Computed values

## Au3Pd (space group I4/mmm), (100) surface, 4.1 Å film
DFT-r2SCAN results
remark: doubtful: it includes the strain energy of another functional's geometry
E_surf: 1.2 J/m²

## B2 CoFe (space group Pm-3m), (110) surface, 4.0 Å film
DFT-PBE results
E_surf: 2.2 J/m²

## NbPdSi (space group Pnma), (001) surface, 7.4 Å film
DFT-PBEsol results
E_surf: 2.5 J/m²

## L10 CuNi, (110) surface, 10.5 Å film
EAM (force field) results
E_surf: 1.7 J/m²

## AlAs3GaIn (space group Imm2), (100) surface, 10.3 Å film
DFT (LDA) results
remark: doubtful: it includes the strain energy of another functional's geometry
E_surf: 0.8 J/m²

## MoNiSi (space group F-43m), (110) surface, 7.8 Å film
DFT-PBEsol results
E_surf: 2.0 J/m²

## NaCl-type ITl, (001) surface, 14.2 Å film
PET-OMat-S (machine-learned potential) results
E_surf: 0.1 J/m²

## Mg3Au (space group P63/mmc), (0001) surface, 8.6 Å film
PET-OMAD-S (machine-learned potential) results
E_surf: 0.9 J/m²

## Al4CuRu (space group R-3m), (11-20) surface, 8.2 Å film
MACE-MPA-0 (machine-learned potential) results
E_surf: 1.1 J/m²

## ordered Hf0.5Zr0.5 (space group P-6m2), (11-20) surface, 9.7 Å film
r2SCAN+rVV10 results
remark: doubtful: it includes the strain energy of another functional's geometry
E_surf: 2.1 J/m²

## Au3Cd2 (space group C2/m), (001) surface, 14.2 Å film
DFT-PBEsol results
E_surf: 1.0 J/m²

## L12 Au3Ni, (111) surface, 6.9 Å film
EAM (force field) results
E_surf: 1.0 J/m²

## rutile O2Ti (space group P4_2/mnm), (001) surface, 5.9 Å film
DFT-PBE results
E_surf: 0.9 J/m²
lab value: O2Ti (rutile, P42/mnm): mean surface energy = 2.2 J/m² (surface enthalpy)

## AlGaInP3 (space group Imm2), (010) surface, 7.9 Å film
PET-OMat-S (machine-learned potential) results
E_surf: 0.7 J/m²

## GeMoSi (space group I4mm), (110) surface, 11.5 Å film
PW91 results
remark: doubtful: it includes the strain energy of another functional's geometry
E_surf: 1.9 J/m²

## cubic EuF2, (111) surface, 6.6 Å film
DFT-PBEsol results
E_surf: 0.4 J/m²